Formula, System, Theory, Remark, Result
protolytic elimination of CH₄ from WH₂(CH₃)₄ + H₂ to form WH₃(CH₃)₃ in the gas phase, -, CCSD(T)//ωB97X-D3(BJ), "the same calculation in ωB97M-V missed its lab check on activation energies; its basis overbinds saddles with such heavy atoms, so the barrier is probably too low", enthalpy of the singlet transition state relative to the separated reactants at 298 K 46.1 kJ/mol
vapor-phase ligand metathesis of RuOF₄ with SiH₂I₂ giving RuOF₃I and SiH₂FI, -, PBE0-D3(BJ)//ωB97X-D3(BJ), not checked against measurements, enthalpy of the singlet transition state relative to the separated reactants at 298 K 23.1 kJ/mol
the gas-phase protolysis AlCl3 + CH3C(O)OH → Al(CH3C(O)O)Cl2 + HCl, -, PW6B95-D3(BJ)//ωB97X-D3(BJ), the same calculation in ωB97M-V missed its lab check on activation energies, enthalpy of the singlet transition state relative to the separated reactants at 298 K -37.0 kJ/mol
protolysis reaction ZrCl₄(g) + (CH₃)₂NNH₂(g) → Zr(CH₃N(CH₃)NH)Cl₃(g) + HCl(g), -, PW6B95-D3(BJ)//ωB97X-D3(BJ), the same calculation in ωB97M-V missed its lab check on activation energies, enthalpy of the singlet transition state relative to the separated reactants at 298 K 8.9 kJ/mol
gas-phase reaction of Pt(CH₃)₂ with H₂S giving the oxidative-addition product PtH(CH₃)₂(SH), -, PW6B95-D3(BJ)//ωB97X-D3(BJ), the same calculation in ωB97M-V missed its lab check on activation energies, enthalpy of the singlet transition state relative to the separated reactants at 298 K -36.9 kJ/mol
vapor-phase ligand metathesis of B(CH₃)₃ with GeH₄ giving BH(CH₃)₂ and GeH₃CH₃, -, ωB97M-V//ωB97X-D3(BJ), not checked against measurements, enthalpy of the singlet transition state relative to the separated reactants at 298 K 139.7 kJ/mol
gas-phase reaction of RhH(PF₃)₃ with HCl giving the oxidative-addition product RhH₂Cl(PF₃)₃, -, PBE0-D3(BJ)//ωB97X-D3(BJ), the same calculation in ωB97M-V missed its lab check on activation energies, enthalpy of the singlet transition state relative to the separated reactants at 298 K 10.5 kJ/mol
the gas-phase protolysis RuOF4 + (CH3)3CNH2 → RuO((CH3)3CNH)F3 + HF, -, PW6B95-D3(BJ)//ωB97X-D3(BJ), the same calculation in ωB97M-V missed its lab check on activation energies, enthalpy of the singlet transition state relative to the separated reactants at 298 K -51.6 kJ/mol
gas-phase protolysis Mo(CH2CHCH2)Cp(CO)2 + HN(CH3)2 → Mo(N(CH3)2)Cp(CO)2 + CH3CHCH2, -, PW6B95-D3(BJ)//ωB97X-D3(BJ), the same calculation in ωB97M-V missed its lab check on activation energies, enthalpy of the singlet transition state relative to the separated reactants at 298 K 105.9 kJ/mol
vapor-phase ligand metathesis of WO₂Cl₂ with SiH₂Cl₂ giving WH(O)₂Cl and SiHCl₃, -, CCSD(T)//ωB97X-D3(BJ), "not checked against measurements; its basis overbinds saddles with such heavy atoms, so the barrier is probably too low", enthalpy of the singlet transition state relative to the separated reactants at 298 K 101.8 kJ/mol
the gas-phase protolysis MoH2Cp2 + CH3CH2OH → MoH(CH3CH2O)Cp2 + H2, -, r2SCAN-D4//ωB97X-D3(BJ), the same calculation in ωB97M-V missed its lab check on activation energies, enthalpy of the singlet transition state relative to the separated reactants at 298 K 199.0 kJ/mol
protolytic elimination of HF from RhClF₅ + HCl to form RhCl₂F₄ in the gas phase, -, PW6B95-D3(BJ)//ωB97X-D3(BJ), the same calculation in ωB97M-V missed its lab check on activation energies, quartet-path enthalpy barrier at 298 K measured from the separated reactants -38.9 kJ/mol
silyl-transfer reaction VOCl₃ + SiHCl₃ → VO(SiCl₃)Cl₂ + HCl in the gas phase, -, r2SCAN-D4//ωB97X-D3(BJ), not checked against measurements, enthalpy of the singlet transition state relative to the separated reactants at 298 K 163.6 kJ/mol
"H + Sn(CH₃)₄ → H₂ + Sn(CH₂)(CH₃)₃ (abstraction, gas phase)", -, r2SCAN-D4//ωB97X-D3(BJ), the same calculation in ωB97M-V missed its lab check on activation energies, enthalpy barrier at 298 K with respect to the free reactants on the doublet potential energy surface 10.5 kJ/mol
gas-phase protolysis RuCp2 + CH3CH2OH → Ru(CH3CH2O)Cp + CpH, -, ωB97M-V//ωB97X-D3(BJ), this method missed its lab check on activation energies; the saddle lies below the separated products, enthalpy of the singlet transition state relative to the separated reactants at 298 K 204.8 kJ/mol
gas-phase reaction MoOCl4 + Si(OCH3)(OSiH3)3 → Mo(OSi(OSiH3)3)(CH3O)Cl4, second reactant: a molecular model of a methoxy group; surface modeled: silica, r2SCAN-D4//ωB97X-D3(BJ) (ωB97X-V for some structures), not checked against measurements, enthalpy of the singlet transition state relative to the separated reactants at 298 K 40.1 kJ/mol